Computed values

compound & functional & remark & thermochemical threshold energy at 0 K [eV] \\
\hline
gas-phase dissociative ionization e⁻ + InCl3(PMe3) → InCl3 + PMe3⁺ + 2 e⁻ & ωB97M-V//ωB97X-D3(BJ) & not checked against measurements & 9.27 \\
ionizing collision of an electron with a free CoO molecule yielding Co + O⁺ + 2e & ωB97M-V//ωB97X-D3(BJ) & not checked against measurements; the double hybrid and the other functionals disagree & 17.85 \\
gas-phase dissociative electron attachment e⁻ + ZrCpH → ZrH⁻ + Cp & CCSD(T)//ωB97X-D3(BJ) & not checked against measurements & 4.01 \\
Re(OH)⁻ formation through loss of neutral OH in DEA to gaseous Re(OH)$_2$ & ωB97M-V//ωB97X-D3(BJ) & not checked against measurements; includes a large, rough spin-orbit shift; a ground state's spin is unsure & 3.86 \\
electron-attachment-induced dissociation of gaseous MgI into I⁻ and a neutral magnesium atom & CCSD(T)//ωB97X-D3(BJ) & not checked against measurements & -1.09 \\
the gas-phase dissociative ionization e⁻ + AsH(iPr) → AsH + iPr⁺ + 2 e⁻ & CCSD(T)//ωB97X-D3(BJ) & not checked against measurements & 9.67 \\
gas-phase dissociative ionization e⁻ + GaMe2(CH2Ph) → GaMe(CH2Ph) + CH3⁺ + 2 e⁻ & r²SCAN-D4//ωB97X-D3(BJ) & not checked against measurements & 13.08 \\
gas-phase dissociative electron attachment e⁻ + InMe2(OH2) → InMe(OH2)⁻ (as loosely held pieces) + CH3 & r²SCAN-D4//ωB97X-D3(BJ) & not checked against measurements & 0.78 \\
gas-phase dissociative electron attachment e⁻ + VO(OiPr)3 → VO(OiPr)2⁻ + OiPr & PBE0-D3(BJ)//ωB97X-D3(BJ) & not checked against measurements & 2.34 \\
the gas-phase dissociative ionization e⁻ + PCl2(NHtBu) → PCl2 + NHtBu⁺ (rearranged) + 2 e⁻ & r²SCAN-D4//ωB97X-D3(BJ) & not checked against measurements & 8.06 \\
e + GeOCl$_2$ → O + GeCl$_2$+ + 2e (dissociative ionization, gas phase) & PBE0-D3(BJ)//ωB97X-D3(BJ) & not checked against measurements & 13.21 \\
dissociative attachment of a free electron to an isolated HI molecule to form I⁻ and H & B2GP-PLYP-D3(BJ)//ωB97X-D3(BJ) & not checked against measurements & -0.05 \\
process YO(g) + e⁻ → Y⁺(g) + O(g) + 2e⁻ & ωB97M-V//ωB97X-D3(BJ) & not checked against measurements; a ground state's spin is unsure; spin-contaminated & 13.09 \\
dissociative electron attachment to gas-phase WSF$_2$ yielding WF$_2$⁻ + S & ωB97M-V//ωB97X-D3(BJ) & not checked against measurements; a ground state's spin is unsure & 4.15 \\
e + YCl$_2$ → Cl + YCl+ + 2e (dissociative ionization, gas phase) & CCSD(T)//ωB97X-D3(BJ) & not checked against measurements & 11.46 \\
gas-phase DEA reaction AsH$_2$Br + e⁻ → AsHBr + H⁻ & PBE0-D3(BJ)//ωB97X-D3(BJ) & not checked against measurements & 2.25 \\